## Zr2AuAl (No. 139)
r²SCAN results
energy width ΔE of the hyperbolic window: 0.00 eV
average interband contribution to Im(ε) in the 800–2500 nm range: 27